Simulation summary

TaTeSe, free-standing 2D crystal, uniaxial strain of +2.4% in the sheet plane, transverse to the shortest primitive vector by LDA => near-Fermi-level density of states (DOS, window half-width ≈ 0.2 eV) 0.918 states/eV per atom
NbW3S8, free-standing 2D crystal by RPBE => near-Fermi-level density of states (DOS, window half-width ≈ 0.2 eV) 0.309 states/eV per atom